Calculated properties

| Compound | Symmetry | System | Method | Remark | Result |
|---|---|---|---|---|---|
| MgZn3SeTe3 | Cm | (010) surface, 6.4 Å film | DFT-PBEsol | - | electron affinity χ 3.44 eV |
| Ga₆AlP₅As₂ | P1, #1 | cadmium replacing gallium (site 5 of 6), substitution level 1/12 | DFT-HSE06 | - | computed largest energy gap near the Fermi level 1.943 eV; computed energy of the lowest unoccupied state relative to the highest occupied state 0.000 eV |
| ordered MgSe₀.₅S₀.₅ | Fmm2, #42 | - | HSEsol | - | E_mix (ref. MgSe and MgS, both I-43m) 2.223 meV per atom |
| In₂Ga₂Te₃S | Fmm2, #42 | - | DFT-HSE06 | doubtful: it includes the strain energy of another functional's geometry | E_mix (ref. InGaTe₂ and InGaS₂, both I4/mcm) 13.72 meV per atom |
| Mg₃La₄Ag | P4/mmm, #123 | neutral lanthanum vacancy (8-fold site), 32-atom cell, chemical potentials of the pure elements | DFT-r2SCAN | doubtful | ΔEf 1.73 eV |
| HfZrS₂Se₂ | P3m1, #156 | iodine replacing selenium (site 4 of 4), substitution level 1/16 | HSE06+D3(BJ) | doubtful | net magnetic moment of the simulation cell (spin only) 0.500 μB; largest single-site spin moment (m_max) 0.059 μB |
| Ni₇Ag₂ | P-31m, #162 | neutral antisite nickel on the silver sublattice, 27-atom simulation cell | DFT-r2SCAN | - | density of states within about 0.4 eV of the Fermi energy 1.135 states/eV per atom; near-EF spin polarization -70.62 %; net magnetic moment of the simulation cell (spin only) 14.46 μB; largest single-site spin moment (m_max) 0.725 μB |
| Pt₃Pd₃S₁₁Cl | Cm, #8 | dopants on nearby sites | mBEEF | doubtful: it includes the strain energy of another functional's geometry | E_int of the pair (< 0 for attraction) 0.220 eV |
| Mg₂PbS₃ | P-3m1, #164 | (11-20) surface, t_film = 3.8 Å | DFT-HSE06 | - | E_surf 0.30 J/m^2 |
| AgSbSe | Pnma, #62 | (010) surface, t_film = 4.3 Å | DFT-HSE06 | - | computed minimum direct band gap 0.808 eV |
| IrAl₂ | Cmcm, #63 | (001) surface, t_film = 7.1 Å | DFT-r2SCAN | - | density of states within about 0.2 eV of the Fermi energy 0.427 states/eV per atom |
| LuPd₃Au | Cm, #8 | - | DFT-PBEsol | - | formation enthalpy -0.65 eV atom⁻¹ |
| FeNi6 | Immm | - | EAM (force field) | - | Hill shear modulus 76.65 GPa; E_Hill 199.7 GPa; Hill-averaged Poisson ratio 0.303; longitudinal sound speed in the polycrystalline material 5.549 km s⁻¹; shear sound speed (polycrystalline) 2.951 km s⁻¹; Debye temperature from elastic constants 441.4 K |
| MgSiO3 post-perovskite | Cmcm | (110) surface, 7.7 Å film | DFT-PBEsol | - | electron affinity χ 3.21 eV |
| CaWO₄ | I4₁/amd, #141 | (100) surface, t_film = 11.0 Å | DFT (LDA) | doubtful: it includes the strain energy of another functional's geometry | E_surf 0.47 J/m^2 |
| Hf₃CoGe₂ | Pnma, #62 | (001) surface, t_film = 10.3 Å | r2SCAN+rVV10 | - | density of states within about 0.2 eV of the Fermi energy 0.653 states/eV per atom |
| PdZn₅ | Amm2, #38 | (110) surface, t_film = 5.8 Å | rev-vdW-DF2 | - | computed band gap 0.00 eV |
| Mg14GaSn | Amm2 | neutral Mg vacancy (site 7 of 7), 32-atom cell, from the pure elements | DFT-HSE06 | doubtful: it includes the strain energy of another functional's geometry | ΔEf 0.63 eV |
| CaAu₂Zn₂Ga₂ | R-3m, #166 | aluminum replacing zinc, substitution level 1/8 | DFT (LDA) | doubtful: it includes the strain energy of another functional's geometry | substitution energy -0.42 eV |
| MgTaPd6 | P4/mmm | - | DFT-r2SCAN | - | unit cell dimension a 3.943 Å; cell parameter along the c axis 7.816 Å |
| Ba₂IrPtGe | P4/nmm, #129 | neutral platinum vacancy, 30-atom simulation cell | TM | - | density of states within about 0.4 eV of the Fermi energy 0.487 states/eV per atom |
| NiCu | - | (001)-oriented slab, approximately 8 Å in thickness, {10-11}-oriented in the parent hexagonal frame, silver in place of the outermost copper | vdW-DF-cx | - | density of states within about 0.2 eV of the Fermi energy 1.243 states/eV per atom; near-EF spin polarization -51.30 %; largest single-site spin moment (m_max) 0.382 μB |
| ordered In₀.₇₅Ga₀.₂₅S | Pm, #6 | selenium replacing sulfur (site 4 of 4), substitution level 1/16 | vdW-DF-cx | doubtful: it includes the strain energy of another functional's geometry | substitution energy 0.38 eV |
| AgSn₂Bi | Cmcm, #63 | (001) surface, t_film = 4.3 Å | PET-OMat-S (machine-learned potential) | - | E_surf 0.38 J/m^2 |